Calculated properties

1. CSiO4 (I41md), +1.2% uniaxial strain along [110]: mBJ theoretical band gap 6.62 eV
2. GeTiO3 (P4mm): PBE formation energy -2.18 eV/atom
3. Zn3S2Se (Cm), Imm2 order: PET-OMAD-S (machine-learned potential) volume 20.2 Å³/atom
4. HfAl2SrO6 (P4/mmm): PBE (remark: doubtful) hole mass (harmonic mean over directions) 0.842 m_e
5. NiK2Se2O6 (R-3m): r2SCAN largest spin moment on one atom 1.690 μB
6. matlockite-type BiOBr, +0.75% uniaxial strain along [100]: rev-vdW-DF2 energy relative to the unstrained cell 0.306 meV/atom, uniaxial stress, positive in tension 0.615 GPa
7. HfZrSi2 (Pmmm), on the lattice of ZrTiSi2: PW91 (remark: doubtful) density of states within about 0.2 eV of the Fermi level 0.382 states/eV per atom
8. InB5N6 (Cm): r2SCAN mean electron effective mass 0.52 m_e
9. TaNbMo3Mn (R3m), on the lattice of TaNbV3Mn: LDA density of states within about 0.2 eV of the Fermi level 1.278 states/eV per atom
10. SiGa (Fm-3m): LDA+SOC (remark: doubtful: it includes the strain energy of another functional's geometry) formation energy 0.26 eV/atom
11. Cs6OBr4 (R-3c), -0.75% biaxial strain in the (10-10) plane: PBEsol (remark: doubtful) hole mass (harmonic mean over directions) 6.819 m_e
12. EuCaMn4P4 (P2/m), -0.8% biaxial strain in the (001) plane: MACE-MPA-0 (machine-learned potential) energy relative to the unstrained cell 1.055 meV/atom, mean in-plane stress, positive in tension -1.250 GPa
13. bcc K: r²SCAN+D4 bulk modulus 3 GPa; vs measured: bulk modulus 3.2 GPa (bcc, 298 K)
14. NiCoGeSi (Pmc21), -4.5% uniaxial strain along [100], other dimensions held: PBEsol density of states within about 0.2 eV of the Fermi level 0.335 states/eV per atom, uniaxial stress, positive in tension -9.640 GPa
15. In3NP2 (Pm), -0.8% biaxial strain in the (001) plane: r2SCAN volume 21.6 Å³/atom
16. CoAl2 (P-3m1): EAM (force field) (remark: doubtful: it relaxed to a cell whose proportions differ from the given one's by over 8%; without LO-TO splitting) highest zone-center phonon frequency 285 cm-1
17. Cu3AgNi2 (Pm): revPBE density of states within about 0.2 eV of the Fermi level 0.619 states/eV per atom
18. Ga4Na9 (Cmcm), at 3 GPa: r2SCAN volume 22.6 Å³/atom
19. Fe (Im-3m): LDA density 8.930 g/cm³, mean distance to the nearest neighbour 2.380 Å, lattice constant a 2.749 Å, mean distance from the Fe site to its 8 nearest neighbours 2.380 Å; vs measured: density 7.86 g/cm³ (bc cubic, 293 K), a = 2.86 Å (bcc, 298 K)
20. SnZrTe4 (P-3m1), +0.5% biaxial strain in the (0001) plane: r²SCAN+D3(BJ) lattice constant a 4.072 Å, lattice constant c 13.38 Å, density 6.227 g/cm³, mean distance to the nearest neighbour 2.927 Å, shortest distance from Sn to its first shell of neighbours 2.935 Å, longest distance from Sn to its first shell of neighbours 2.935 Å
21. Ru2SrSnO6 (Imm2): PBEsol formation energy -1.48 eV/atom
22. PtNi5Al2 (R-3m): EAM (force field) elastic constant C44 34.73 GPa, Poisson's ratio (Hill average) 0.377, longitudinal speed of sound in a polycrystal 4.600 km/s, transverse speed of sound in a polycrystal 2.045 km/s, elastic Debye temperature 296.9 K
23. cubic SrTiO3 (Pm-3m): B3LYP theoretical band gap 3.70 eV; vs measured: band gap 3.2 eV (298 K)
24. Ni2Ru3 (P-3m1): PBEsol (remark: doubtful: it includes the strain energy of another functional's geometry) formation energy 0.62 eV/atom